Calculated properties

- monoclinic Y$_2$MnHfO$_6$ [P2$_1$/c, #14]: r²SCAN+U electron mass 15° off the a-axis 1.6 m₀, electron effective mass at 15° from c* 8.3 m₀, electron effective mass m$_e$* along the b direction 33 m₀
- triclinic C$_{21}$H$_{24}$O$_{11}$ [P1, #1]: r²SCAN+rVV10 electron mass 2° off the a-axis 20 m₀
- Na4InIr3S8 [R-3m]: r²SCAN conduction-band effective mass parallel to the ab plane 0.40 m₀, c-axis electron effective mass 0.87 m₀
- monoclinic V$_2$OF$_8$ [P2/c, #13]: r²SCAN+rVV10 c-axis electron effective mass 4.7 m₀
- TlCuCl2F [I4/mcm, #140]: r²SCAN conduction-band effective mass parallel to the ab plane 9.1 m₀, c-axis electron effective mass 1.3 m₀
- monoclinic K$_3$Mg$_2$SbO$_6$ [C2/m, #12]: r²SCAN electron mass 5° off the a-axis 0.40 m₀, electron effective mass m$_e$* along the b direction 0.41 m₀, electron effective mass at 5° from c* 0.51 m₀
- triclinic C$_{11}$H$_9$F$_3$RuS [P$\bar{1}$, #2]: r²SCAN+rVV10 electron effective mass at 9° from [111] 5.0 m₀, m$_n$* at 32° to the bc-plane normal 17 m₀, electron effective mass at 15° from [11$\bar{1}$] 24 m₀
- hexagonal Lu$_3$(SeO$_3$)$_4$F [P6$_3$, #173]: r²SCAN conduction-band effective mass parallel to the ab plane 6.8 m₀, c-axis electron effective mass 6.8 m₀
- C6H11NO2 [P-1]: r²SCAN+rVV10 electron mass 18° off the a-axis 1.3 m₀, electron effective mass at 15° from [11$\bar{1}$] 4.9 m₀, electron effective mass at 21° from [111] 8.6 m₀
- tetragonal Ra$_2$CaCu$_2$HgO$_6$ [P4/mmm, #123]: r²SCAN conduction-band effective mass parallel to the ab plane 0.58 m₀, c-axis electron effective mass 48 m₀
- monoclinic Rb$_3$TbAc$_2$Se$_6$ [C2/m, #12]: r²SCAN+rVV10 electron effective mass m$_e$* along the b direction 0.50 m₀, effective mass of electrons normal to the (100) plane 0.54 m₀, c-axis electron effective mass 0.67 m₀
- triclinic C$_{20}$H$_{14}$CuN$_{10}$O$_{14}$S$_4$ [P$\bar{1}$, #2]: r²SCAN+rVV10 electron effective mass at 10° from [01$\bar{1}$] 9.9 m₀, electron mass 6° off the a-axis 50 m₀
- rhombohedral Sr$_4$Ce$_3$NpN$_8$ [R$\bar{3}$m, #166]: r²SCAN conduction-band effective mass parallel to the ab plane 3.7 m₀, c-axis electron effective mass 3.7 m₀
- triclinic CuClF$_2$ [P$\bar{1}$, #2]: r²SCAN+rVV10 electron effective mass at 3° from [110] 7.2 m₀, electron effective mass at 21° from [101] 23 m₀
- RbAgRuCl6 [C2]: r²SCAN+rVV10 electron effective mass m$_e$* along the b direction 2.9 m₀, electron effective mass at 11° from [101] 3.8 m₀, m$_e$* at 24° from c 6.0 m₀
- monoclinic RbV$_5$S$_8$ [Cm, #8]: r²SCAN effective electron mass along c* 1.1 m₀, conduction-band effective mass along a 2.9 m₀, electron effective mass m$_e$* along the b direction 8.8 m₀